We ran EV93 on tetragonal TaV5W4 (P4/mmm) and found that its density of electronic states g(E) within roughly 0.2 eV on either side of the Fermi level is 1.026 states/eV per atom. We ran HSE06 on orthorhombic Ba5F2N4Nb (Amm2) and found that its density of electronic states g(E) within roughly 0.4 eV on either side of the Fermi level is 0.160 states/eV per atom. We ran LDA on the (11-20) surface of Al2B3P4As (R3m) (3.5 Å film) and found that its electron affinity (EA) is 4.67 eV. We ran PBEsol on the (11-20) rhombohedral Al4Co2PtRu surface (R-3m) (8.3 Å thick film) and found that its mean nearest-neighbor separation is 2.471 angstrom, its slab thickness between the outermost nuclei is 6.453 angstrom and its min. internuclear distance is 2.401 angstrom. When HfZrCoSi2 (I-4m2) is calculated with optB86b-vdW, the net magnetization is 0.20 μB/atom. We ran MACE-MPA-0+D3(BJ) (machine-learned potential) on monoclinic HfIn4Pd8Sb4Ti6Zr (C2) and found that its isotropic shear modulus μ (Hill approximation) is 37.84 GPa, its Hill-averaged Young's modulus is 102.7 GPa, its highest zone-center phonon frequency of the computed cell is 235.3 cm-1, its ΔE_mix vs. C2 ZrTi3Pd4In2Sb2 and C2 HfTi3Pd4In2Sb2 is -0.047 meV/atom, its Hill-averaged Poisson ratio is 0.356 and its polycrystalline longitudinal sound velocity is 4.512 km/s. We ran PBEsol on strontium at the barium position in hexagonal BaLiP (P-6m2) (1/8 substitution) and found that its ΔE_sub is 0.05 eV. We ran HSE06 on tetragonal CoNa3O2 (P42/mnm) and found that its net magnetization is 0.33 μB/atom.